DFT results

Compound	Space group	System	Method	Calculated band gap [eV]
C6H16O14	P-1	-	DSH	9.3
AgBi3As2Te2	P-4m2, no. 115	-	DFT (LDA)	0.0
Zr2S2TeSe	Pmc21, no. 26	-	HSE06+D3(BJ)	0.3
Hf3Br2Cl4	P3m1, no. 156	-	HSE06+D3	1.1
NiSn2	I4/mcm, no. 140	-	PBEsol+DMFT	0.0
Hf2TaS2Se4	P3m1, no. 156	+0.8% uniaxial strain along [0001]	MS-PBEl	0.0
Zn4As3P5	P1, no. 1	on the lattice of Cd4As3P5	hybrid DFT (HSE06)	1.9
BaTi2AlO6	Cm, no. 8	-2% uniaxial strain along [001]	DFT-PBEsol	0.0